Simulation summary

crystal, case, functional, remark, ¹⁷O quadrupole coupling constant (C_Q) [MHz], electric-field-gradient (EFG) asymmetry η
InGaZnO4 (amorphous), "O atom (bonded to 2 Ga and 1 Zn; 3.87 Å from the defect) at interstitial H (charge +1; as a hydroxyl; nearest metals Zn at 2.4 Å, In at 2.7 Å, In at 2.9 Å, Zn at 2.9 Å and In at 2.9 Å)", r2SCAN, such values missed their lab check; a learned potential made the glass; includes a lasting rearrangement of the glass, 4.28, 0.73